First-principles data

Formula, Case, Method, Remark, Isotropic ¹¹⁵In hyperfine coupling [MHz], Principal ¹¹⁵In hyperfine value (smallest in size) [MHz], Principal ¹¹⁵In hyperfine value (middle in size) [MHz], Principal ¹¹⁵In hyperfine value (largest in size) [MHz]
amorphous indium gallium oxide with an atomic In:Ga ratio of 1:1, "In atom (neighbours O at 2.06, 2.09, 2.11, 2.11 and 2.23 Å; nearest metal Ga at 2.96 Å; 4.76 Å from the defect) at an O vacancy (charge +1; the missing O was bonded to 1 In and 2 Ga; nearest metals Ga at 1.7 Å, In at 1.9 Å, Ga at 2.5 Å, Ga at 3.3 Å and In at 3.4 Å)", r²SCAN, not checked against measurements; a learned potential made the glass; this method's Ga and In couplings were 30 to 70% too small in two measured radicals; the isotropic part lacks core polarization; this form is never the stable one in HSE06, 36.4, 33.9, 34.2, 41.1
amorphous phase of In-Ga-Zn-O with 5:1:6 cation stoichiometry, "In atom (neighbours O at 2.07, 2.07, 2.13, 2.20 and 2.31 Å; nearest metal Ga at 3.21 Å; 3.05 Å from the defect) at interstitial H (charge 0; as H on metal; nearest metals Zn at 1.7 Å, Zn at 1.8 Å, Ga at 2.9 Å, In at 3.0 Å and Zn at 3.1 Å)", HSE06 on r2SCAN geometries, a learned potential made the glass; the structure isn't a minimum in HSE06; this method's Ga and In couplings were 30 to 70% too small in two measured radicals; the isotropic part lacks core polarization; this form is never the stable one in HSE06, -52.3, -50.7, -52.4, -53.8
amorphous InGaZnO4 with a low mass density of 5.53 g cm⁻³, "In atom (neighbours O at 2.10, 2.17 and 2.28 Å; nearest metal Zn at 3.33 Å; 2.19 Å from the defect) with the most spin in its sphere at an O vacancy holding one H (charge 0; as H on metal; the missing O was bonded to 2 In and 1 Zn; nearest metals Zn at 1.9 Å, In at 2.2 Å, In at 2.2 Å, In at 3.2 Å and Zn at 3.2 Å)", HSE06 on r2SCAN geometries, not checked against measurements; a learned potential made the glass; it may ionize in a larger cell; this method's Ga and In couplings were 30 to 70% too small in two measured radicals; the isotropic part lacks core polarization; this form is never the stable one in HSE06, 8928, 8848, 8853, 9082
amorphous In-Ga-Zn oxide (In:Ga:Zn = 1:1:2), "In atom (neighbours O at 2.08, 2.09, 2.14, 2.22 and 2.23 Å; nearest metal Zn at 3.04 Å; 4.62 Å from the defect) at an O vacancy holding two H (charge +1; as H2; the missing O was bonded to 2 In and 2 Zn; nearest metals In at 2.1 Å, Zn at 2.3 Å, In at 2.6 Å, Zn at 3.0 Å and Ga at 3.4 Å)", LAK on r2SCAN geometries, not checked against measurements; a learned potential made the glass; it may ionize in a larger cell; the isotropic part lacks core polarization; this form is never the stable one in HSE06, 82.0, 81.0, 81.0, 83.0
amorphous phase of In-Ga-Zn-O with 3:1:1 cation stoichiometry, "In atom (neighbours O at 2.11, 2.12, 2.15, 2.18 and 2.24 Å; nearest metal Ga at 3.00 Å; 2.11 Å from the defect) at an O vacancy (charge +1; the missing O was bonded to 3 In; nearest metals In at 2.0 Å, In at 2.1 Å, In at 2.3 Å, In at 3.3 Å and Ga at 3.6 Å)", LAK on r2SCAN geometries, not checked against measurements; a learned potential made the glass; it may ionize in a larger cell; the isotropic part lacks core polarization; this form is never the stable one in HSE06, 1078, 1037, 1041, 1157
amorphous phase of In-Ga-Zn-O with 1:3:6 cation stoichiometry, "In atom (neighbours O at 2.12, 2.13, 2.18, 2.24, 2.25 and 2.33 Å; nearest metal Zn at 2.94 Å; 4.27 Å from the defect) at an O vacancy (charge +1; the missing O was bonded to 1 Ga and 3 Zn; nearest metals Ga at 1.7 Å, Zn at 2.1 Å, Zn at 2.4 Å, Zn at 2.7 Å and Zn at 3.3 Å)", LAK on r2SCAN geometries, not checked against measurements; a learned potential made the glass; the isotropic part lacks core polarization; this form is never the stable one in HSE06, 93.0, 90.0, 91.0, 98.0
amorphous phase of In-Ga-Zn-O with 5:1:3 cation stoichiometry, "In atom (neighbours O at 2.12, 2.14, 2.19, 2.21, 2.23 and 2.24 Å; nearest metal Zn at 2.91 Å; 3.86 Å from the defect) at interstitial H (charge 0; as H on metal; nearest metals Zn at 1.7 Å, In at 2.2 Å, Zn at 2.6 Å, Ga at 3.0 Å and Ga at 3.2 Å)", HSE06 on r2SCAN geometries, a learned potential made the glass; the structure isn't a minimum in HSE06; this method's Ga and In couplings were 30 to 70% too small in two measured radicals; the isotropic part lacks core polarization; this form is never the stable one in HSE06, -25.6, -25.2, -25.4, -26.1
amorphous indium gallium oxide with an atomic In:Ga ratio of 1:2, "In atom (neighbours O at 2.08, 2.14, 2.17, 2.17 and 2.23 Å; nearest metal Ga at 3.14 Å; 4.77 Å from the defect) at an O vacancy holding one H (charge 0; as H on metal; the missing O was bonded to 2 Ga; nearest metals Ga at 1.6 Å, Ga at 1.9 Å, Ga at 2.6 Å, In at 3.2 Å and Ga at 3.5 Å)", HSE06 on r2SCAN geometries, not checked against measurements; a learned potential made the glass; it may ionize in a larger cell; this method's Ga and In couplings were 30 to 70% too small in two measured radicals; the isotropic part lacks core polarization; this form is never the stable one in HSE06, 83.3, 81.7, 82.0, 86.2
amorphous phase of In-Ga-Zn-O with 3:1:2 cation stoichiometry, "In atom (neighbours O at 2.06, 2.10, 2.13 and 2.19 Å; nearest metal Ga at 2.78 Å; 1.98 Å from the defect) at an O vacancy (charge +1; the missing O was bonded to 1 In, 1 Ga and 2 Zn; nearest metals Ga at 1.8 Å, In at 2.0 Å, Zn at 2.6 Å, Zn at 2.8 Å and Zn at 2.9 Å)", HSE06 on r2SCAN geometries, not checked against measurements; a learned potential made the glass; the structure isn't a minimum in HSE06; this method's Ga and In couplings were 30 to 70% too small in two measured radicals; the isotropic part lacks core polarization; this form is never the stable one in HSE06, 906, 834, 847, 1036
amorphous indium gallium oxide with an atomic In:Ga ratio of 3:1, "In atom (neighbours O at 2.07, 2.09, 2.11, 2.13 and 2.36 Å; nearest metal In at 3.26 Å; 1.96 Å from the defect) at an O vacancy holding one H (charge 0; as H on metal; the missing O was bonded to 4 In; nearest metals In at 1.9 Å, In at 2.0 Å, In at 2.4 Å, In at 3.8 Å and In at 3.8 Å)", r²SCAN, not checked against measurements; a learned potential made the glass; it may ionize in a larger cell; this method's Ga and In couplings were 30 to 70% too small in two measured radicals; the isotropic part lacks core polarization; this form is never the stable one in HSE06, 442, 423, 427, 476
amorphous phase of In-Ga-Zn-O with 2:1:3 cation stoichiometry, "In atom (neighbours O at 2.12, 2.13, 2.13, 2.16 and 2.18 Å; nearest metal Zn at 3.13 Å; 4.85 Å from the defect) at an O vacancy (charge +1; the missing O was bonded to 3 In and 1 Zn; nearest metals Zn at 1.9 Å, In at 2.1 Å, In at 2.6 Å, In at 2.6 Å and In at 3.2 Å)", HSE06 on r2SCAN geometries, not checked against measurements; a learned potential made the glass; it may ionize in a larger cell; this method's Ga and In couplings were 30 to 70% too small in two measured radicals; the isotropic part lacks core polarization; this form is never the stable one in HSE06, 68.3, 65.7, 66.0, 73.4
amorphous phase of In-Ga-Zn-O with 1:2:1 cation stoichiometry, "In atom (neighbours O at 2.09, 2.14, 2.14 and 2.14 Å; nearest metal Ga at 3.13 Å; 1.73 Å from the defect) with the most spin in its sphere at an O vacancy holding one H (charge 0; as H on metal; the missing O was bonded to 1 In and 2 Ga; nearest metals In at 1.7 Å, Ga at 1.8 Å, In at 2.7 Å, Ga at 2.8 Å and Ga at 3.3 Å)", r²SCAN, not checked against measurements; a learned potential made the glass; it may ionize in a larger cell; this method's Ga and In couplings were 30 to 70% too small in two measured radicals; the isotropic part lacks core polarization; this form is never the stable one in HSE06, 2163, 2106, 2108, 2277